Q: What does r2SCAN give for a neutral Ta-on-Au antisite in Ta3Au [P4/mmm] (32-atom cell, Ta-rich)?
A: The formation energy is -0.11 eV.

Task: estimate the HSE06 result for a neutral Li interstitial (Liᵢ) in Bi1 Cs2 Li1 [Cmcm] (32-atom cell, chemical potentials of the pure elements) (remark: doubtful: it includes the strain energy of another functional's geometry).
Answer: formation energy 0.88 eV

Q: What does LAK give for a neutral Be monovacancy (V_Be) (11-fold site) in tetraberyllium boride [P4/nmm] (B-rich environment, 40 atoms per supercell) (remark: doubtful: it includes the strain energy of another functional's geometry)?
A: The formation energy is 1.04 eV.

Task: estimate the TM result for a neutral Sc interstitial (Scᵢ) in Mg1 Mo1 O6 Sc2 [R3] (40-atom cell, chemical potentials of the pure elements) (remark: doubtful: it includes the strain energy of another functional's geometry).
Answer: formation energy -1.01 eV